Calculated properties

| Compound | Symmetry | Case | Functional | Remark | Result |
|---|---|---|---|---|---|
| chalcopyrite AgGaSe2 | I-42d | P substituting for Se, 1 in 16 | DFT-LDA | doubtful: the moment doesn't fit the electron count, so bands are partly filled on this k-mesh | net spin magnetic moment per cell 0.812 μB; maximum atom-resolved spin moment 0.300 μB |
| Ag6ClF3Mo2O7 | P3m1 | hydrogen incorporated on the oxygen sublattice (H_O) (site 2 of 3), 1 in 14 | DFT-LDA | - | net spin magnetic moment per cell 0.991 μB; maximum atom-resolved spin moment 0.768 μB |
| ramsdellite titanium(IV) oxide | - | magnesium incorporated on the titanium sublattice (Mg_Ti), 1 in 8 | r²SCAN | - | net spin magnetic moment per cell 2 μB; maximum atom-resolved spin moment 0.533 μB |
| Ba2LaO6Ru | P-1 | zirconium incorporated on the ruthenium sublattice (Zr_Ru), 1 in 4 | r2SCAN+rVV10 | not the ground state | net spin magnetic moment per cell 8 μB; maximum atom-resolved spin moment 1.626 μB |
| Al5As2In3P6 | Pm | mercury incorporated on the indium sublattice (Hg_In) (site 2 of 3), 1 in 6 | RS-DDH | doubtful | net spin magnetic moment per cell 0.000 μB; maximum atom-resolved spin moment 0.000 μB |
| GdNi2O4 | I4_1/a | zinc incorporated on the nickel sublattice (Zn_Ni), 1 in 8 | HISS | - | net spin magnetic moment per cell 32 μB; maximum atom-resolved spin moment 6.936 μB |
| Na2Ti6O13 (disodium hexatitanate) | C2/m | neutral titanium on the sodium site (Ti_Na), 42-atom cell | r²SCAN | doubtful | net spin magnetic moment per cell 3 μB |
| In2N4ScY | P2/m | neutral nitrogen vacancy (V_N) (next to 3 In, 2 Sc and 1 Y), 32-atom cell | rev-vdW-DF2 | doubtful | net spin magnetic moment per cell 0.326 μB; maximum atom-resolved spin moment 0.030 μB |